DFT results

hydroxylated alpha-phase Al2O3 (0001) with 15.3 × 10¹⁴ bridging OH groups per cm², Zr atom (bonded to 4 Br, and to 3 O of the surface) of intact adsorbed ZrBr4, surface coverage 0.73 nm⁻²
functional: r2SCAN+rVV10
shortest bond length Zr-Br: 2.62 Å
longest bond length Zr-Br: 2.72 Å
shortest bond length Zr-O (to the surface): 2.23 Å
longest bond length Zr-O (to the surface): 2.33 Å
height above the adsorbate-free surface's top heavy atom: 1.8 Å

bare Cu(111), Zr atom (bonded to 4 Br, and to 3 Cu of the surface) of intact adsorbed ZrBr4, coverage 1.14 per nm²
functional: r2SCAN+rVV10
shortest bond length Zr-Br: 2.63 Å
longest bond length Zr-Br: 2.67 Å
shortest bond length Zr-Cu (to the surface): 2.42 Å
longest bond length Zr-Cu (to the surface): 3.23 Å
height above the adsorbate-free surface's top heavy atom: 2.2 Å